crystal  space group  system  theory  lowest ω_opt(Γ) (< 0 if imaginary) [1/cm]
monoclinic ordered In0.5Sc0.25Al0.25N  Cm  using the In2GaAlN4 cell parameters  GGA-PBE  100.0